Computed values

Within HSE, a neutral Co interstitial (Coᵢ) in trigonal Co₂BiO₆ (space group P3̄1m, trigonal) (27-atom cell) is found to have a total spin moment per cell of 0.001 μB and a maximum site-projected spin moment of 0.001 μB.
A Ni dopant on a Pd site (Ni_Pd) in monoclinic PdCu₄ (space group C2/m, monoclinic) (1 in 6) was studied in r²SCAN, where its energy of substitution equals 0.5 eV.
Ga substituting for Mg in MgAg2GeO4 (space group I-4) (1 in 4) was studied in HSE, where its calculated largest energy gap near the Fermi level equals 1.681 eV and its calculated gap between the highest occupied and lowest unoccupied levels equals 0.000 eV.
A Na dopant on a Ta site (Na_Ta) in tetragonal Ta₂Co (space group I4/mcm, tetragonal) (1 in 16) was studied in HSEsol, where its N(E) within ~0.4 eV of E_F equals 0.619 states/eV per atom.
A neutral Cu vacancy (site 2 of 2) in Cu6ZnGa (space group P-6m2) (24-atom cell) was studied in HSE, where its N(E) within ~0.4 eV of E_F equals 0.214 states/eV per atom.
A neutral vacancy on the Si sublattice (V_Si) in monoclinic HfGe₂SiO₈ (space group Pm, monoclinic) (48-atom cell, from the pure elements) was studied in SevenNet-l3i5 (machine-learned potential), where its E_f equals 12.5 eV.
Within rVV10, a Sb dopant on a Te site (Sb_Te) in 1T-hafnium ditelluride (1 in 18) is found to have an energy of substitution of 1.2 eV.
A S dopant on an O site (S_O) in hexagonal La₅Si₃O (space group P6₃/mcm, hexagonal) (1 in 4) was studied in GGA-PBEsol, where its N(E) within ~0.4 eV of E_F equals 0.720 states/eV per atom.
A neutral vacancy on the Sc sublattice (V_Sc) (site 3 of 3) in tetragonal LaSc₃Zn₄ (space group P4/mmm, tetragonal) (32-atom cell) was studied in r²SCAN, where its average outward relaxation of the first-neighbor shell around the defect equals -0.398 Å and its largest atomic shift in the host crystal equals 0.409 Å.
Within r²SCAN, the (100) facet of tetragonal Zn₂InAl₂ (space group I4/mmm, tetragonal) (9.9 Å film) is found to have a ⟨d_NN⟩ of 2.615 Å, a z_max − z_min of the slab's atomic positions of 8.056 Å and a shortest nearest-neighbor distance of 2.401 Å.
Within MACE-MPA-0 (machine-learned potential), FeRuRh8Ni2 (space group Cm) is found to have a B_0 of 248 GPa.
Within GGA-PBEsol, triclinic Au₆Cu₃Ga₂ (space group P1̄, triclinic) (remark: without LO-TO splitting) is found to have a top zone-centre optical mode of 196 cm^-1.
tetragonal IrPtSn₄ (space group P4/mmm, tetragonal) was studied in PET-MAD-S 1.6 (machine-learned potential), where its mean atomic volume equals 22 A^3/atom.
Within TPSS, trigonal Ba₂SeH₂ (space group P3̄m1, trigonal) is found to have an electron effective mass of 0.67 mₑ.
Within r²SCAN+rVV10, a two-dimensional crystal of hexagonal KPb₂C₂O₆F (space group P6₃/mmc, hexagonal) (2 layers) is found to have an electron effective mass of 0.93 mₑ.
hexagonal Hf₅CuSb₃ (space group P6₃/mcm, hexagonal) was studied in MS-B86bl, where its N(E) within ~0.4 eV of E_F equals 0.546 states/eV per atom.
Within r²SCAN, rhombohedral La₈SbAs₄S₃ (space group R3̄m, rhombohedral) is found to have a B_0 of 71 GPa.
The (010) facet of orthorhombic SrSn₅ (space group Immm, orthorhombic) (10.4 Å film) was studied in r²SCAN, where its surface formation energy equals 0.6 J m⁻².
Within HSE, a P dopant on a Ge site (P_Ge) (site 1 of 5) in monoclinic Sn₃Si₅C₃Ge₅ (space group Pm, monoclinic) (1 in 10) is found to have a N(E) within ~0.4 eV of E_F of 0.111 states/eV per atom.
Ba3RuFe2O9 (space group P-3m1) was studied in OFR2, where its N(E) within ~0.4 eV of E_F equals 0.412 states/eV per atom, its DOS spin polarization near E_F equals 28.20 % and its maximum site-projected spin moment equals 3.202 μB.
The (010) facet of orthorhombic Fe₁₁Si (space group Cmmm, orthorhombic) (5.9 Å film) was studied in GGA-PBEsol, where its WF equals 5.1 eV.
Within r²SCAN+rVV10, the (100) facet of orthorhombic SrCo₂Ga₅ (space group Immm, orthorhombic) (4.0 Å film) is found to have a WF of 3.4 eV.
Within PBEsol+D3(BJ), the (101) facet of tetragonal InSb (indium(III) antimonide) (space group P4₂/mnm, tetragonal) (12.0 Å film) is found to have a calculated E_g (direct) of 0.719 eV. As measured, bulk InSb (cubic, F-43m) has a band gap of 0.18 eV (300 K).
Within WC, the (112̄0) facet of hexagonal LiBa₂CuP₂ (space group P6̄m2, hexagonal) (10.7 Å film) (remark: doubtful: it includes the strain energy of another functional's geometry) is found to have a surface formation energy of 0.9 J m⁻².
Within HSE, a neutral H interstitial (Hᵢ) in tetragonal CaB₂H₈ (space group P4₂/m, tetragonal) (44-atom cell) is found to have a calculated largest energy gap near the Fermi level of 3.734 eV and a calculated gap between the highest occupied and lowest unoccupied levels of 0.000 eV.
A Sn dopant on an Al site (Sn_Al) in monoclinic AlBiS₂ (space group C2/m, monoclinic) (1 in 8) was studied in LDA (remark: doubtful), where its energy of substitution equals 2.4 eV.
monoclinic La₂PdPtSi₂ (space group Pc, monoclinic) was studied in r²SCAN, where its mean atomic volume equals 22 A^3/atom.
Within PBEsol+U, Sr3HfFe2O9 (space group P-3m1) is found to have a maximum site-projected spin moment of 3.583 μB.
Within r²SCAN, orthorhombic AgSn₅ (space group Cmmm, orthorhombic) is found to have a ΔE_f of 0.2 eV/atom.
Within HSE06+D3, hexagonal In₂SeS (space group P6₃mc, hexagonal) is found to have a calculated band gap of 1.5 eV.
Within HSE, the (010) facet of orthorhombic LiCNS (space group Pnma, orthorhombic) (5.4 Å film) (remark: doubtful: the cells may differ in a second way, such as a distortion that only some of them made, so their differences needn't come from the stated change) is found to have an E_vac − E_VBM of 7.3 eV.
A thin film exposing the (100) face of HfZrTa₂Si₂ (about 8 Å thick, with Mo for the outermost Ta) was studied in vdW-DF-cx, where its N(E) within ~0.2 eV of E_F equals 1.082 states/eV per atom and its maximum site-projected spin moment equals 0.003 μB.